Relaxed structures from a DFT study of the reaction CH3* + H* → CH4(g) (recombinative desorption) at the two atoms of the upper terrace's last dimer (Si-CH3 and Si-H) on otherwise clean Si(001)-2×1 with rebonded SB steps

They can include metastable forms and reference structures, such as a clean host or a free molecule. Learned potentials proposed many of the starting structures, and made any amorphous part.

A slab (CH68Si204), relaxed in r2SCAN+rVV10 with the first 128 atoms held:
273
Lattice="15.3748 0 0 0 30.7495 0 0 0 25" pbc="T T F"
H 1.922 0.789 6
H 5.766 0.789 6
H 9.609 0.789 6
H 13.453 0.789 6
H 1.922 3.055 6
H 5.766 3.055 6
H 9.609 3.055 6
H 13.453 3.055 6
H 1.922 4.633 6
H 5.766 4.633 6
H 9.609 4.633 6
H 13.453 4.633 6
H 1.922 6.899 6
H 5.766 6.899 6
H 9.609 6.899 6
H 13.453 6.899 6
H 1.922 8.476 6
H 5.766 8.476 6
H 9.609 8.476 6
H 13.453 8.476 6
H 1.922 10.742 6
H 5.766 10.742 6
H 9.609 10.742 6
H 13.453 10.742 6
H 1.922 12.32 6
H 5.766 12.32 6
H 9.609 12.32 6
H 13.453 12.32 6
H 1.922 14.586 6
H 5.766 14.586 6
H 9.609 14.586 6
H 13.453 14.586 6
H 1.922 16.164 6
H 5.766 16.164 6
H 9.609 16.164 6
H 13.453 16.164 6
H 1.922 18.43 6
H 5.766 18.43 6
H 9.609 18.43 6
H 13.453 18.43 6
H 1.922 20.007 6
H 5.766 20.007 6
H 9.609 20.007 6
H 13.453 20.007 6
H 1.922 22.273 6
H 5.766 22.273 6
H 9.609 22.273 6
H 13.453 22.273 6
H 1.922 23.851 6
H 5.766 23.851 6
H 9.609 23.851 6
H 13.453 23.851 6
H 1.922 26.117 6
H 5.766 26.117 6
H 9.609 26.117 6
H 13.453 26.117 6
H 1.922 27.695 6
H 5.766 27.695 6
H 9.609 27.695 6
H 13.453 27.695 6
H 1.922 29.961 6
H 5.766 29.961 6
H 9.609 29.961 6
H 13.453 29.961 6
Si 1.922 1.922 6.968
Si 5.766 1.922 6.968
Si 9.609 1.922 6.968
Si 13.453 1.922 6.968
Si 1.922 5.766 6.968
Si 5.766 5.766 6.968
Si 9.609 5.766 6.968
Si 13.453 5.766 6.968
Si 1.922 9.609 6.968
Si 5.766 9.609 6.968
Si 9.609 9.609 6.968
Si 13.453 9.609 6.968
Si 1.922 13.453 6.968
Si 5.766 13.453 6.968
Si 9.609 13.453 6.968
Si 13.453 13.453 6.968
Si 1.922 17.297 6.968
Si 5.766 17.297 6.968
Si 9.609 17.297 6.968
Si 13.453 17.297 6.968
Si 1.922 21.14 6.968
Si 5.766 21.14 6.968
Si 9.609 21.14 6.968
Si 13.453 21.14 6.968
Si 1.922 24.984 6.968
Si 5.766 24.984 6.968
Si 9.609 24.984 6.968
Si 13.453 24.984 6.968
Si 1.922 28.828 6.968
Si 5.766 28.828 6.968
Si 9.609 28.828 6.968
Si 13.453 28.828 6.968
Si 0 1.922 8.327
Si 3.844 1.922 8.327
Si 7.687 1.922 8.327
Si 11.531 1.922 8.327
Si 0 5.766 8.327
Si 3.844 5.766 8.327
Si 7.687 5.766 8.327
Si 11.531 5.766 8.327
Si 0 9.609 8.327
Si 3.844 9.609 8.327
Si 7.687 9.609 8.327
Si 11.531 9.609 8.327
Si 0 13.453 8.327
Si 3.844 13.453 8.327
Si 7.687 13.453 8.327
Si 11.531 13.453 8.327
Si 0 17.297 8.327
Si 3.844 17.297 8.327
Si 7.687 17.297 8.327
Si 11.531 17.297 8.327
Si 0 21.14 8.327
Si 3.844 21.14 8.327
Si 7.687 21.14 8.327
Si 11.531 21.14 8.327
Si 0 24.984 8.327
Si 3.844 24.984 8.327
Si 7.687 24.984 8.327
Si 11.531 24.984 8.327
Si 0 28.828 8.327
Si 3.844 28.828 8.327
Si 7.687 28.828 8.327
Si 11.531 28.828 8.327
Si 3.845 3.834 9.616
Si 11.532 3.834 9.616
Si 0.002 3.854 9.615
Si 7.688 3.854 9.615
Si 3.845 11.53 9.619
Si 7.655 11.515 9.63
Si 11.536 11.526 9.612
Si 15.336 11.515 9.617
Si 3.833 26.907 9.618
Si 7.642 26.923 9.619
Si 11.519 26.908 9.618
Si 15.328 26.923 9.619
Si 3.872 15.376 9.668
Si 7.663 15.379 9.662
Si 11.562 15.375 9.667
Si 15.364 15.377 9.672
Si 3.878 19.217 9.712
Si 7.658 19.217 9.719
Si 11.56 19.216 9.714
Si 15.346 19.219 9.716
Si 3.879 23.062 9.672
Si 7.681 23.06 9.675
Si 11.566 23.062 9.671
Si 15.366 23.06 9.674
Si 0.004 7.71 9.782
Si 3.849 7.706 9.799
Si 7.687 7.709 9.781
Si 11.531 7.705 9.797
Si 0.004 30.737 9.793
Si 3.846 30.724 9.783
Si 7.691 30.736 9.793
Si 11.534 30.724 9.783
Si 1.923 3.845 10.939
Si 5.767 3.845 10.939
Si 9.61 3.843 10.939
Si 13.455 3.844 10.938
Si 1.898 11.492 10.88
Si 9.61 11.478 10.887
Si 9.609 15.358 10.939
Si 1.89 26.946 10.886
Si 9.578 26.94 10.888
Si 5.738 11.571 10.984
Si 13.425 11.571 10.97
Si 1.935 15.359 10.962
Si 1.929 19.219 11.012
Si 9.613 19.199 11.021
Si 1.938 23.08 10.964
Si 9.627 23.069 10.967
Si 5.73 26.866 10.972
Si 13.415 26.867 10.97
Si 5.772 15.413 11.073
Si 13.467 15.41 11.073
Si 5.784 23.025 11.08
Si 13.469 23.025 11.08
Si 1.922 7.738 11.229
Si 9.601 7.734 11.227
Si 13.461 7.748 11.227
Si 5.777 7.759 11.238
Si 5.765 19.213 11.191
Si 13.452 19.218 11.183
Si 1.933 30.703 11.228
Si 5.763 30.688 11.226
Si 9.62 30.701 11.228
Si 13.451 30.688 11.226
Si 1.922 13.387 12.197
Si 9.589 13.387 12.155
Si 9.604 25.042 12.202
Si 1.916 25.05 12.203
Si 9.613 17.241 12.312
Si 1.943 17.267 12.314
Si 1.942 21.171 12.314
Si 9.627 21.157 12.32
Si 5.816 13.464 12.353
Si 13.483 13.458 12.354
Si 5.797 24.983 12.359
Si 13.484 24.984 12.357
Si 2.032 2.011 12.457
Si 5.665 2.003 12.454
Si 9.718 2.009 12.457
Si 13.353 2.003 12.454
Si 1.816 5.68 12.457
Si 5.876 5.687 12.456
Si 9.5 5.677 12.458
Si 13.562 5.684 12.455
Si 1.84 9.8 12.532
Si 9.493 9.786 12.541
Si 1.845 28.646 12.537
Si 9.534 28.642 12.538
Si 5.884 9.82 12.579
Si 13.561 9.81 12.553
Si 5.767 17.248 12.567
Si 13.448 17.254 12.553
Si 5.756 21.18 12.559
Si 13.444 21.179 12.56
Si 5.868 28.627 12.553
Si 13.555 28.627 12.552
Si 0.003 2.902 13.192
Si 7.69 2.901 13.192
Si 3.848 4.79 13.188
Si 11.533 4.789 13.187
Si 3.854 10.705 13.344
Si 11.512 10.678 13.307
Si 3.849 27.733 13.347
Si 11.537 27.732 13.351
Si 11.473 13.15 13.532
Si 0.044 12.936 13.608
Si 7.775 13.06 13.597
Si 3.818 13.164 13.557
Si 3.806 25.279 13.571
Si 11.493 25.272 13.57
Si 0.041 25.506 13.614
Si 7.733 25.49 13.615
Si 0.102 17.12 13.801
Si 3.742 17.094 13.834
Si 7.796 17.057 13.814
Si 11.421 17.126 13.814
Si 0.1 21.314 13.801
Si 3.738 21.338 13.837
Si 7.787 21.285 13.802
Si 11.425 21.336 13.84
Si 3.85 2.561 13.901
Si 11.537 2.561 13.9
Si 0.001 5.131 13.907
Si 7.687 5.128 13.908
Si 0.031 10.45 13.986
Si 7.718 10.527 13.999
Si 0.03 27.997 13.982
Si 7.718 27.986 13.979
Si 0.976 14.942 14.411
Si 0.966 23.494 14.409
Si 8.655 23.472 14.411
Si 0.935 19.217 14.541
Si 8.582 19.174 14.568
Si 3.157 19.216 14.797
Si 10.804 19.219 14.798
Si 10.805 15.019 14.924
Si 3.2 15.015 15.024
Si 8.383 14.972 14.956
Si 3.19 23.418 15.023
Si 10.879 23.411 15.02
H 11.324 15.007 16.325
H 6.643 15.01 16.724
C 7.735 15.004 16.725
H 8.085 15.895 17.249
H 8.073 14.123 17.272

A slab (CH68Si204), relaxed in r2SCAN+rVV10 with the first 128 atoms held:
273
Lattice="15.3748 0 0 0 30.7495 0 0 0 25" pbc="T T F"
H 1.922 0.789 6
H 5.766 0.789 6
H 9.609 0.789 6
H 13.453 0.789 6
H 1.922 3.055 6
H 5.766 3.055 6
H 9.609 3.055 6
H 13.453 3.055 6
H 1.922 4.633 6
H 5.766 4.633 6
H 9.609 4.633 6
H 13.453 4.633 6
H 1.922 6.899 6
H 5.766 6.899 6
H 9.609 6.899 6
H 13.453 6.899 6
H 1.922 8.476 6
H 5.766 8.476 6
H 9.609 8.476 6
H 13.453 8.476 6
H 1.922 10.742 6
H 5.766 10.742 6
H 9.609 10.742 6
H 13.453 10.742 6
H 1.922 12.32 6
H 5.766 12.32 6
H 9.609 12.32 6
H 13.453 12.32 6
H 1.922 14.586 6
H 5.766 14.586 6
H 9.609 14.586 6
H 13.453 14.586 6
H 1.922 16.164 6
H 5.766 16.164 6
H 9.609 16.164 6
H 13.453 16.164 6
H 1.922 18.43 6
H 5.766 18.43 6
H 9.609 18.43 6
H 13.453 18.43 6
H 1.922 20.007 6
H 5.766 20.007 6
H 9.609 20.007 6
H 13.453 20.007 6
H 1.922 22.273 6
H 5.766 22.273 6
H 9.609 22.273 6
H 13.453 22.273 6
H 1.922 23.851 6
H 5.766 23.851 6
H 9.609 23.851 6
H 13.453 23.851 6
H 1.922 26.117 6
H 5.766 26.117 6
H 9.609 26.117 6
H 13.453 26.117 6
H 1.922 27.695 6
H 5.766 27.695 6
H 9.609 27.695 6
H 13.453 27.695 6
H 1.922 29.961 6
H 5.766 29.961 6
H 9.609 29.961 6
H 13.453 29.961 6
Si 1.922 1.922 6.968
Si 5.766 1.922 6.968
Si 9.609 1.922 6.968
Si 13.453 1.922 6.968
Si 1.922 5.766 6.968
Si 5.766 5.766 6.968
Si 9.609 5.766 6.968
Si 13.453 5.766 6.968
Si 1.922 9.609 6.968
Si 5.766 9.609 6.968
Si 9.609 9.609 6.968
Si 13.453 9.609 6.968
Si 1.922 13.453 6.968
Si 5.766 13.453 6.968
Si 9.609 13.453 6.968
Si 13.453 13.453 6.968
Si 1.922 17.297 6.968
Si 5.766 17.297 6.968
Si 9.609 17.297 6.968
Si 13.453 17.297 6.968
Si 1.922 21.14 6.968
Si 5.766 21.14 6.968
Si 9.609 21.14 6.968
Si 13.453 21.14 6.968
Si 1.922 24.984 6.968
Si 5.766 24.984 6.968
Si 9.609 24.984 6.968
Si 13.453 24.984 6.968
Si 1.922 28.828 6.968
Si 5.766 28.828 6.968
Si 9.609 28.828 6.968
Si 13.453 28.828 6.968
Si 0 1.922 8.327
Si 3.844 1.922 8.327
Si 7.687 1.922 8.327
Si 11.531 1.922 8.327
Si 0 5.766 8.327
Si 3.844 5.766 8.327
Si 7.687 5.766 8.327
Si 11.531 5.766 8.327
Si 0 9.609 8.327
Si 3.844 9.609 8.327
Si 7.687 9.609 8.327
Si 11.531 9.609 8.327
Si 0 13.453 8.327
Si 3.844 13.453 8.327
Si 7.687 13.453 8.327
Si 11.531 13.453 8.327
Si 0 17.297 8.327
Si 3.844 17.297 8.327
Si 7.687 17.297 8.327
Si 11.531 17.297 8.327
Si 0 21.14 8.327
Si 3.844 21.14 8.327
Si 7.687 21.14 8.327
Si 11.531 21.14 8.327
Si 0 24.984 8.327
Si 3.844 24.984 8.327
Si 7.687 24.984 8.327
Si 11.531 24.984 8.327
Si 0 28.828 8.327
Si 3.844 28.828 8.327
Si 7.687 28.828 8.327
Si 11.531 28.828 8.327
Si -0.001 3.834 9.616
Si 7.687 3.834 9.615
Si 3.842 3.854 9.615
Si 11.53 3.854 9.615
Si -0.001 11.53 9.62
Si 3.882 11.515 9.617
Si 7.681 11.526 9.611
Si 11.562 11.515 9.629
Si 0.012 26.907 9.618
Si 3.891 26.923 9.619
Si 7.7 26.907 9.618
Si 11.577 26.923 9.619
Si 3.855 15.377 9.672
Si 7.657 15.375 9.668
Si 11.556 15.379 9.662
Si 15.347 15.376 9.669
Si 3.872 19.219 9.715
Si 7.658 19.216 9.713
Si 11.56 19.217 9.719
Si 15.34 19.217 9.712
Si 3.853 23.06 9.675
Si 7.653 23.063 9.671
Si 11.538 23.06 9.674
Si 15.339 23.062 9.672
Si 3.84 7.71 9.782
Si 7.688 7.706 9.797
Si 11.532 7.709 9.781
Si 15.37 7.707 9.799
Si 3.84 30.737 9.793
Si 7.685 30.724 9.783
Si 11.527 30.736 9.793
Si 15.372 30.724 9.783
Si 1.921 3.846 10.939
Si 5.764 3.844 10.938
Si 9.609 3.843 10.939
Si 13.451 3.845 10.939
Si 1.945 11.491 10.881
Si 9.607 11.479 10.886
Si 9.611 15.358 10.939
Si 1.954 26.946 10.886
Si 9.641 26.94 10.888
Si 5.792 11.571 10.969
Si 13.479 11.571 10.983
Si 1.91 15.358 10.963
Si 1.915 19.218 11.012
Si 9.605 19.2 11.021
Si 1.905 23.08 10.964
Si 9.591 23.07 10.965
Si 5.804 26.868 10.971
Si 13.489 26.865 10.971
Si 5.752 15.411 11.073
Si 13.446 15.414 11.074
Si 5.749 23.026 11.08
Si 13.434 23.024 11.08
Si 1.923 7.739 11.229
Si 5.758 7.749 11.227
Si 9.617 7.734 11.227
Si 13.441 7.76 11.238
Si 5.766 19.219 11.181
Si 13.453 19.212 11.191
Si 1.911 30.703 11.228
Si 5.768 30.688 11.226
Si 9.598 30.7 11.228
Si 13.455 30.687 11.226
Si 1.925 13.387 12.199
Si 9.627 13.387 12.155
Si 1.927 25.05 12.203
Si 9.614 25.042 12.203
Si 9.606 17.242 12.312
Si 1.902 17.266 12.314
Si 1.901 21.17 12.313
Si 9.59 21.159 12.317
Si 5.74 13.458 12.354
Si 13.405 13.463 12.353
Si 5.734 24.984 12.357
Si 13.421 24.982 12.358
Si 1.813 2.011 12.457
Si 5.866 2.003 12.453
Si 9.5 2.008 12.457
Si 13.553 2.003 12.454
Si 2.028 5.68 12.457
Si 5.656 5.685 12.455
Si 9.718 5.677 12.457
Si 13.343 5.688 12.456
Si 2.007 9.8 12.534
Si 9.725 9.787 12.54
Si 1.999 28.645 12.537
Si 9.685 28.642 12.54
Si 5.658 9.811 12.554
Si 13.335 9.821 12.579
Si 13.453 17.248 12.57
Si 5.773 17.256 12.55
Si 5.775 21.179 12.56
Si 13.463 21.178 12.56
Si 5.663 28.627 12.554
Si 13.347 28.625 12.553
Si 3.841 2.903 13.191
Si 11.528 2.9 13.192
Si 7.685 4.788 13.186
Si 15.371 4.792 13.188
Si 7.707 10.683 13.304
Si 15.366 10.704 13.344
Si 15.368 27.731 13.345
Si 7.681 27.734 13.354
Si 7.747 13.155 13.539
Si 3.804 12.937 13.607
Si 11.445 13.051 13.593
Si 0.028 13.162 13.558
Si 0.037 25.277 13.571
Si 7.724 25.274 13.57
Si 3.802 25.506 13.614
Si 11.487 25.491 13.615
Si 0.104 17.098 13.836
Si 3.745 17.126 13.799
Si 7.799 17.117 13.811
Si 11.422 17.07 13.818
Si 0.106 21.337 13.837
Si 3.743 21.314 13.797
Si 7.793 21.331 13.839
Si 11.43 21.282 13.8
Si 7.681 2.56 13.9
Si 15.369 2.563 13.9
Si 3.843 5.131 13.907
Si 11.532 5.128 13.907
Si 3.815 10.451 13.99
Si 11.5 10.522 14.004
Si 3.813 27.997 13.985
Si 11.501 27.988 13.985
Si 2.875 14.946 14.409
Si 2.874 23.495 14.407
Si 10.568 23.471 14.41
Si 2.912 19.22 14.548
Si 10.633 19.179 14.584
Si 0.69 19.218 14.8
Si 8.41 19.214 14.797
Si 10.811 14.975 14.91
Si 0.653 15.018 15.013
Si 8.391 15.02 14.966
Si 0.651 23.417 15.025
Si 8.345 23.409 15.011
H 11.297 15.014 16.323
H 6.636 14.999 16.725
C 7.727 15.013 16.728
H 8.082 14.136 17.271
H 8.06 15.907 17.258
